DFT results

Formula & Symmetry & Functional & Result \\
\hline
Ba3CdTc2O9 & P-3m1 & DFT-r2SCAN & number of 5p electrons per barium atom in filled states 5.9; occupied Ba 5p band center relative to the valence band maximum -12.04 eV; number of 4d electrons per cadmium atom in filled states 9.9; occupied Cd 4d band center relative to the valence band maximum -7.95 eV; number of 4d electrons per technetium atom in filled states 4.6; occupied Tc 4d band center relative to the valence band maximum -4.40 eV \\
AgGa$_2$RhSc$_4$ & R-3m, #166 & DFT-r2SCAN & number of 4s electrons per gallium atom in filled states 1.3; occupied Ga 4s band center relative to the Fermi level -6.65 eV; number of 4p electrons per gallium atom in filled states 2.8; occupied Ga 4p band center relative to the Fermi level -2.31 eV \\